When orthorhombic Au$_{6}$Cu$_{5}$Sc in Cmmm, orthorhombic is calculated with r²SCAN, the enthalpy of formation is -0.19 eV/atom.
When tetragonal Nb$_{3}$Ba$_{4}$O$_{10}$ in I4/mmm, tetragonal is calculated with r²SCAN, the plasma frequency is 3.42 eV, the root-mean-square Fermi velocity is 5.05 ×10⁵ m/s, the product of resistivity and mean free path is 22.6 ×10⁻¹⁶ Ω m², the lowest free-carrier plasma energy is 1.50 eV, the largest principal value of ω$_{p}$ is 4.05 eV and the ρ × λ (best axis) is 17.1 ×10⁻¹⁶ Ω m².